First-principles data

Calculations on the (100) surface plane of Cu6GaO8 (Fm-3m) (a half layer of Cu2Ga termination above 2 O) with DFT (r2SCAN) yield an outer atoms move out from slab middle (Cu) of -0.66 Å and an outer atoms move out from slab middle (Ga) of -0.43 Å.
Calculations on SrSiN2 (P2_1/c) with r2SCAN with HSE06 band edges yield a p type limit above valence band of 0.06 eV and a n type limit below conduction band of 0.45 eV.